orthorhombic PdZrGe in Pnma, DFT-r2SCAN optimised structure, b0 < a0 < c0 by r2SCAN + spin-orbit coupling + Boltzmann transport with a constant relaxation time (remark: the same calculation in r2SCAN missed its lab check on Hall coefficients for a constant mean free path; its Fermi surface is small, so slight doping could change this greatly) → ordinary RH (B ∥ a, B → 0, 295 K) -257 ×10⁻¹⁰ m³/C, low-field ordinary Hall constant at 295 K for a field applied along the b direction (positive if hole-like) 101 ×10⁻¹⁰ m³/C, low-field ordinary RH (295 K, H ∥ c) 105 ×10⁻¹⁰ m³/C, ordinary ⟨RH⟩ (295 K, B → 0, orientation average) -17.1 ×10⁻¹⁰ m³/C
clean molybdenum (110) surface, reaction RuCp2 → Ru(C5H5)* + C5H5* (RuCp2 = bis(cyclopentadienyl)ruthenium), A = 1.12 nm² per cell by RPBE//r2SCAN+rVV10 (remark: r2SCAN+rVV10 missed its lab check on barriers; a higher saddle may lie on the way; crowded by its periodic images; the adsorbed molecule has a nearly broken bond) → activation energy Ea referenced to the adsorbed state 0.75 eV
the reaction Ru(C2H5)Cp(CO)2* + H* → Ru(C2H5)(CO)2* + CpH* on Ru(0001) precovered with 10.1 H per nm², 1.59 nm² cell by harmonic transition-state theory on optB88-vdW//rev-vdW-DF2 (remark: the same calculation in rev-vdW-DF2 missed its lab check on clean surfaces' barriers; the layer rearranges into a higher form than its reference, and a lower one may exist; the search may have missed a lower arrangement of the layer; a lower path, on which other bonds change too, may exist; only an estimate, as no saddle converged; may be too fast, as any rise to the separated fragments isn't counted) → log10 of the forward rate constant in site⁻¹ s⁻¹ at 200 °C and unit coverages -8.6, log10 of the forward rate constant in site⁻¹ s⁻¹ at 300 °C and unit coverages -4.7, log10 of the forward rate constant in site⁻¹ s⁻¹ at 400 °C and unit coverages -2.0
indium gallium oxide (amorphous, 1 In per 1 Ga), O atom (bonded to 2 In and 1 Ga; 2.77 Å from the defect) at interstitial H (charge -1; as H on metal; nearest metals Ga at 1.6 Å, Ga at 2.5 Å, Ga at 2.5 Å, In at 2.9 Å and Ga at 3.2 Å) by r²SCAN (remark: not checked against measurements; a learned potential made the glass; usually not the lowest form at this charge; without the cell's charged background, about 0.2 eV higher per unit of positive charge; with the core hole its sign may differ) → initial-state chemical shift of the O 1s binding energy from its mean in the defect-free film -0.23 eV, change in the atom's initial-state O 1s binding energy on introducing the defect 0.00 eV
diamond cubic silicon, interstitial W, charge 0, atom: Si with 4 Si at 2.33 to 2.40 Å and 1 W at 2.43 Å, 2.4 Å from the defect by HSE06 ΔSCF on r2SCAN geometries (remark: such values missed their lab check; one k-point can split like atoms by about 0.3 eV; the frozen core may make Si's shifts 10 to 20% too large) → Si 2p core-level shift (CLS) referenced to the ideal bulk crystal 0.33 eV
amorphous SiO2 with 4.1 OH per nm², C atom (in a molecule with no bond to the surface; bonded to H, O and C) of intact adsorbed MeCHO, coverage 0.69 per nm² by HSE06 ΔSCF on r2SCAN+rVV10 geometries (remark: not checked against measurements; one small patch, and a learned potential made the glass; the surface is metastable, as it has a lower form; at best metastable, as a reacted form is lower; less sure, as electrons probably drifted into a level that the hole pulls down) → core-level C 1s binding-energy shift (relative to C bonded to H, O and C in gaseous MeCHO) 0.46 eV
hydroxylated monoclinic HfO2(-111), with 2.3 terminal OH and 2.3 bridging OH per nm², after adsorbing 1.5 HF per nm², 1.31 nm² cell by HSE06//r2SCAN+rVV10 → vacuum-level shift ΔE_vac from the unmodified surface, with the slab-interior potential as reference -0.26 eV
tetragonal (P42/nmc) Hf0.5Zr0.5O2 with uncompensated O vacancies on 1.56% of the O sites, in-plane lattice fixed to the polar phase's (001) plane at 0% biaxial strain, most stable orientation of this phase, one Hf16Zr16O63 special quasirandom structure by GGA-PBEsol (remark: not checked against measurements) → calculated band gap (counting any defect levels) 1.32 eV